SevenNet-l3i5 (machine-learned potential) gives a neutral Cu monovacancy (site 4 of 4) in SnCu6Ge [Pmm2] (32-atom cell, chemical potentials of the pure elements) an E_form of 0.28 eV.